Calculated properties

In-Sb acid-hydrolysis TS2 of the InSb cluster model InCl$_{2}$(H$_{2}$O)-SbH$_{2}$ with H$_{3}$O⁺ in water, 3 further explicit waters, etchant at 1 mol/L, hydrolysis; at this point: In-Sb breaks; B3LYP-D4/C-PCM; d(In–Sb) for the bond to the leaving group: 3.794 Å; magnitude of the imaginary vibrational frequency: 32 cm^-1